Q: What does PBE+rVV10L give for a neutral W vacancy in NbW2CN2 [P-6m2] (24-atom cell, from the pure elements) (remark: doubtful: it includes the strain energy of another functional's geometry)?
A: The E_f is 2.8 eV.